formula & space group & method & ΔH$_{f}$ [eV atom⁻¹] \\
\hline
CaNiFeO(PO$_{4}$)$_{2}$ & Pnma & r2SCAN+U & -2.3 \\